trigonal HfZr2C3 (space group P3m1) (-0.8% biaxial strain in the (0001) plane) was studied in SevenNet-l3i5 (machine-learned potential) (remark: without LO-TO splitting), where its highest phonon wavenumber at q = 0 (without LO–TO splitting) equals 572 1/cm.